First-principles data

With DFT-PBEsol, we obtain for Ba2Sn3 (Immm) (+0.8% biaxial strain in the (010) plane) a lattice constant a of 5.074 Å, a lattice constant b of 6.493 Å, a lattice constant c of 10.59 Å, a density of 6.006 g/cm³, a mean distance to the nearest neighbour of 3.259 Å and a shortest distance from Ba to its first shell of neighbours of 3.596 Å. With DFT-r2SCAN, we obtain for orthorhombic WTiSiGe (Pmm2) a lattice constant a of 3.096 Å, a lattice constant b of 8.069 Å, a lattice constant c of 4.838 Å, a density of 9.134 g/cm³ and a mean distance to the nearest neighbour of 2.613 Å. With DFT-PBE, we obtain for tetragonal PtCoB2 (I-4m2) a lattice constant a of 3.168 Å, a lattice constant c of 14.99 Å, a density of 12.17 g/cm³, a mean distance to the nearest neighbour of 1.996 Å, a shortest distance from Pt to its first shell of neighbours of 2.306 Å and a longest distance from Pt to its first shell of neighbours of 2.815 Å. Calculations on monoclinic IrNi2Cu2Al5 (Cm) (under biaxial strain of +2% in the (001) plane) with DFT-PBE yield a lattice constant a of 12.28 Å, a lattice constant b of 4.115 Å, a lattice constant c of 6.791 Å, a density of 6.629 g/cm³, a mean distance to the nearest neighbour of 2.468 Å and a shortest distance from Al to its first shell of neighbours of 2.411 Å.